Calculated properties

| formula | space group | system | method | remark | result |
|---|---|---|---|---|---|
| adsorbate-free Ir(111) | - | Cl atom (bonded to Al, and to Ir of the surface) of intact adsorbed AlMeCl2, areal coverage of 0.98 per square nanometer | r²SCAN+rVV10 | - | bond length Cl-Al 2.24 Å; bond length Cl-Ir (to the surface) 2.49 Å; height above the adsorbate-free surface's top heavy atom 2.6 Å |
| hydroxylated anatase TiO₂(001), with 4.7 terminal OH per nm², after replacing 1.6 OH per nm² by F | - | A = 1.28 nm² per surface cell | r²SCAN+rVV10 | a rebuilt layer, which a real surface needn't reach | number of broken back bonds in the cell 1 |
| (11-20)-oriented 180° domain wall in BN with the wurtzite structure | - | armchair-type inversion domain boundary, (0001) biaxial strain +4% | r²SCAN+rVV10 | - | mean bond length of B (inside a domain) 1.603 Å; mean bond length of B (at the wall) 1.596 Å; mean bond length of B (at the moving wall's transition state) 1.590 Å |
| Si(100)-(2×1), with one H on each dimer atom versus amorphous SiO2 with 4.1 OH per nm² | - | initial uptake of methylsilane with no inhibitor, precursor at 10 Pa | transition-state theory on HSE06-D3(BJ)//r²SCAN+rVV10 (no better than guessing on published processes) | r2SCAN+rVV10 missed its lab check on sticking probabilities; first steps on ideal surfaces, not a film's selectivity; one patch of a glass that a learned potential made; the slab has a lower form; this approach missed its lab check on selectivity | log10 of the uptake rate on H-terminated Si over that on SiO2 (400 °C) -5.1; log10 of the uptake rate on H-terminated Si over that on SiO2 (500 °C) -4.2; log10 of the uptake rate on H-terminated Si over that on SiO2 (600 °C) -4.2 |
| gas-phase dissociative electron attachment e⁻ + toluene → Ph⁻ + CH3 | - | - | B2GP-PLYP-D3(BJ)//ωB97X-D3(BJ) | not checked against measurements | thermochemical threshold energy at 0 K 3.29 eV |
| H_i near the a-HfO₂/a-In₃GaZn₂O₈ interface | - | host a-In₃GaZn₂O₈, depth from interface 2: 3.6 Å, bonded neighbors: 1 O at q = +1, 1 In at q = -1 | HSE06 hybrid DFT | one site in one model | net spin moment (charge state +1) 0.00 μB; length of the H atom's shortest bond, to O (charge state +1) 0.969 Å; intrinsic atomic orbital (IAO) charge of the H atom (charge state +1) 0.38 e |
| interstitial Cl in amorphous Ga2O3 | - | at a site where it rests at charge -1 as a chloride ion, with Cl bonded to Ga at 2.24 Å, Ga at 2.67 Å, Fermi level at the conduction band minimum, against ½Cl2 | HSE06 (relaxed in HSE06) | a learned potential made the glass; not checked against measurements; one site in one model | formation energy (charge -1) -1.18 eV |
| cyclo[CH(CH₃)CH₂CH₂CH₂CH₂]* → cyclo[C(CH₃)CH₂CH₂CH₂CH₂]* + H* on Si-terminated PtSi(011) (b < a < c) | - | - | harmonic transition-state theory on r²SCAN+rVV10//rev-vdW-DF2 | the same calculation in rev-vdW-DF2 missed its lab check on barriers; further bonds break past the saddle | log10 of the forward rate constant in s⁻¹ (200 °C) 4.3; log10 of the forward rate constant in s⁻¹ (300 °C) 5.7; log10 of the forward rate constant in s⁻¹ (400 °C) 6.7; log10 of the backward rate constant in s⁻¹ (300 °C, per site at unit coverages) -5.0; log10 of the reaction probability per collision from the gas (300 °C) -6.1 |
| aluminum (Al) | Fm-3m | compressive loading in the [100] direction, uniaxial stress state | r2SCAN meta-GGA | - | Young's modulus (at small strain) 100 GPa |
| the gas-phase reaction [Au(triaz)]2 → 2 Au(triaz) | - | triaz: 1,3-diisopropyltriazenido | ωB97M-V//PBE0-D3(BJ) | not checked against measurements | dissociation enthalpy at 298 K 440.6 kJ/mol; Gibbs energy of reaction at 298 K and 1 bar 370 kJ/mol; Gibbs energy of reaction at 500 K and 1 bar 321 kJ/mol; Gibbs energy of reaction at 700 K and 1 bar 273 kJ/mol |
| H-terminated Si(111) with one H per top-layer Si atom | - | etch step (*Si)SiCl3 + HCl(g) → *SiH + SiCl4(g) (HCl breaking the last Si-Si back bond; once the site has reacted with 2 HCl), A = 1.15 nm² per surface cell | r²SCAN+rVV10 | other bonds change too | zero-point correction to the activation barrier (from the adsorbed state) -0.04 eV; zero-point correction to the transition-state energy (relative to the separated reactants) -0.01 eV |
| wurtzite gallium nitride | - | Pt atom occupying a Ga lattice site, overall spin moment 3 μB when the defect charge is 0, 2 μB when it is -1 | HSE06 hybrid DFT | - | mass-weighted displacement ΔQ between the charge states (0/-1) 3.89 amu^½ Å; largest displacement of an atom between the charge states (0/-1) 0.25 Å |
| amorphous In-Ga-Zn oxide (In:Ga:Zn = 3:1:2) | - | O atom (bonded to 3 In; to 3 In and 1 Zn without the defect; 2.46 Å from the defect) at an O vacancy holding one H (charge -1; as H on metal; the missing O was bonded to 2 In and 1 Ga; nearest metals Ga at 1.8 Å, In at 2.2 Å, In at 2.4 Å, Ga at 3.4 Å and Zn at 3.5 Å) | HSE06 on r²SCAN geometries | such values missed their lab check; a learned potential made the glass; it may ionize in a larger cell; metals trap two of the electrons, and in HSE06 such forms are almost never as stable as charge +1 | quadrupole coupling C_Q of ¹⁷O 4.12 MHz |
| amorphous In-Ga-Zn oxide (In:Ga:Zn = 4:1:1) | - | 10 O atoms (those within 4 Å of the defect) at an O vacancy (charge +2; the missing O was bonded to 3 In and 1 Ga; nearest metals In at 2.2 Å, In at 2.4 Å, Ga at 2.6 Å, In at 2.8 Å and In at 3.8 Å) | r2SCAN meta-GGA | not checked against measurements; a learned potential made the glass; without the cell's charged background, about 0.2 eV higher per unit of positive charge | mean initial-state O 1s binding-energy shift (relative to the same atoms without the defect) 0.21 eV |
| clean NiAl(110) slab | - | C atom (bonded to 2 H, N and C; one of 2 alike) of intact adsorbed SiH3(NEt2), areal coverage of 1.08 per square nanometer | r²SCAN ΔSCF on r²SCAN+rVV10 geometries | not checked against measurements | initial-state part of the C 1s shift (relative to C bonded to 2 H, N and C in gaseous SiH3(NEt2), after adding the adsorbate-free surface's work function) 1.38 eV |
| wurtzite AlN with 16.7% Mg and 16.7% Sn on the cation sublattice | - | stress-free, Al₃₂Mg₈Sn₈N₄₈ SQS supercell, one configuration, monodomain | r2SCAN meta-GGA | not checked against measurements | elastic constant C11 329 GPa; elastic constant C12 122 GPa; elastic constant C13 98 GPa; elastic constant C33 308 GPa; elastic constant C44 96 GPa |
| interstitial H in amorphous In-Ga-Zn-O with an In:Ga:Zn atomic ratio of 5:1:6 | - | - | r2SCAN meta-GGA | a learned potential made the glass; not checked against measurements; in r2SCAN it would probably ionise first at some sites | standard deviation over sites of the lowest single-hop barrier (charge -1, H moves among the metals) 0.37 eV |
| the aqueous conversion of [CdF3(H2O)2]⁻ (distorted trigonal bipyramidal, singlet) to [CdF3(H2O)]⁻ (tetrahedral, singlet) | - | balanced by liquid water | LC-ωPBE-D3(BJ)/SMD//B3LYP-D4 with no outer waters | not checked against measurements | standard Gibbs energy change at 25 °C -6.7 kJ/mol |
| bare W(110) | - | reaction AlCl3 → AlCl2* + Cl* at a full inhibitor layer of (dimethylamino)trimethylsilane (bound by SiMe3(NMe2) → SiC5H14N* + ½ H2; 2.0 per nm²), 1.48 nm² cell, gas at 10 Pa | transition-state theory on optB88-vdW//r²SCAN+rVV10 | not checked against measurements; from a constrained structure, not a true saddle; other bonds change too; the inhibitors move aside, over an unknown barrier; the top may be a constrained point on the way into the layer; with estimated vibrations | log10 of the reverse rate constant in s⁻¹ (250 °C) 1.1 |
| gas-phase reaction BH2OCH(CH2N(CH3)2)(CH3) → CH3N(CH3)CH2CHCH2 + BH2OH | - | - | ωB97M(2)//PBE0-D3(BJ) | the same calculation in ωB97M-V missed its lab check on main-group barriers | activation enthalpy at 298 K (one step) 256.7 kJ/mol |
| Al(acac)* → Al* + acac* on the Mo(321) surface | - | acac: acetylacetonate | optB88-vdW//rev-vdW-DF2 | the same calculation in rev-vdW-DF2 missed its lab check; the saddle has no imaginary mode on a rigid slab; DFT didn't follow the whole path | activation barrier from the adsorbed reactant 0.97 eV |
| gas-phase dissociative electron attachment e⁻ + tmeda → CH3NCH2CH2N(CH3)2⁻ + CH3 | - | parent molecule: tetramethylethylenediamine | B2GP-PLYP-D3(BJ)//ωB97X-D3(BJ) | not checked against measurements | thermochemical threshold energy at 0 K 2.47 eV |
| cyclo[C(CCH)CCHCHCH] adsorbed on Rh(211) | - | - | rev-vdW-DF2 | - | net Bader charge on the adsorbate -0.70 e; work function change on adsorption (one adsorbate per 1.07 nm²) -0.59 eV; highest harmonic wavenumber of the adsorbate 3091 cm-1 |
| elementary step CH₃C(N)NCH₂O* + * → CH₃C(N)NCHO* + H* on Cu(111) | - | - | RPBE//rev-vdW-DF2 | - | activation barrier from the adsorbed reactant 0.78 eV |